Mo3RuSi4 (P-6m2, #187) | PBE (remark: doubtful: it includes the strain energy of another functional's geometry) | energy of mixing from RuSi and MoSi in the P-6m2 structure -34.96 meV/atom